Calculated properties

crystal & space group & theory & result \\
\hline
BrF$_5$Hg & C2/c, #15 & HSE & computed min. direct gap 3.92 eV; computed band gap in the presence of spin-orbit coupling 3.59 eV; computed direct gap E$_g$,dir with spin-orbit coupling included 3.89 eV \\
HfIrMnRh & F$\bar{4}$3m, #216 & r²SCAN & computed band gap E$_g$ 0.00 eV \\